Formula  Space group  Case  Theory  Calculated VBM–CBM gap [eV]
rhombohedral CSb$_{2}$Ta$_{2}$  R$\bar{3}$m  two-dimensional crystal, 3 monolayers  HSE06+D3(BJ)  0.0